DFT results

Compound & Space group & System & Method & Remark & Result \\
\hline
NiAs-type BiPt & P6$_{3}$/mmc, no. 194 & - & DFT (PBE) & doubtful & near-Fermi-level density of states (DOS, window half-width ≈ 0.4 eV) 0.566 states/eV per atom \\
TiGeSi(110) slab & F222, no. 22 & 6.4 Å film & DFT (PBEsol) & - & near-Fermi-level density of states (DOS, window half-width ≈ 0.2 eV) 0.477 states/eV per atom \\
antifluorite Mg2Sn & Fm-3m & (111) surface, 11.7 Å film & PBEsol+D3(BJ) & - & E$_{vac}$ − E$_{CBM}$ 3.23 eV \\
WSeTe & - & neutral missing W atom in a sheet, 36-atom cell & DFT (PBE) & doubtful: the moment doesn't fit the electron count, so bands are partly filled on this k-mesh & net spin magnetization integrated over the cell 2.454 μB; largest local spin magnetic moment μ$_{spin}$ 0.161 μB \\
Cd2SnO4 & Pbam & - & r2SCAN meta-GGA & - & compression modulus 156 GPa \\
Nb$_{2}$Ta$_{2}$C$_{3}$(11$\bar{2}$0) slab & R3m, no. 160 & 6.2 Å film & r2SCAN meta-GGA & - & near-Fermi-level density of states (DOS, window half-width ≈ 0.2 eV) 0.624 states/eV per atom \\
NiPtSi$_{2}$ & Pmc2$_{1}$, no. 26 & - & SevenNet-l3i5 (machine-learned potential) & - & mean atomic volume 13.7 A^3/atom \\
TaWTe$_{4}$ & P$\bar{6}$m2, no. 187 & Ta-site Bi, 1 in 4 & DFT-LDA & doubtful: it includes the strain energy of another functional's geometry & energy of substitution 2.65 eV \\
Pb$_{2}$SeTe & P$\bar{1}$, no. 2 & Se-site Sb, 1 in 8 & r2SCAN+rVV10 & doubtful: it includes the strain energy of another functional's geometry & energy of substitution 1.85 eV \\
Cd$_{3}$SSe$_{2}$(100) slab & I$\bar{4}$m2, no. 119 & 4.3 Å film & DFT (PBE) & - & ionization potential (IP) 5.78 eV \\
CdMgTe$_{2}$(11$\bar{2}$0) slab & P3m1, no. 156 & 9.2 Å film & DFT (PBEsol) & - & E$_{vac}$ − E$_{CBM}$ 3.59 eV \\
GaInN$_{2}$(010) slab & Cm, no. 8 & 5.0 Å film & DFT-LDA & - & E$_{vac}$ − E$_{CBM}$ 5.09 eV \\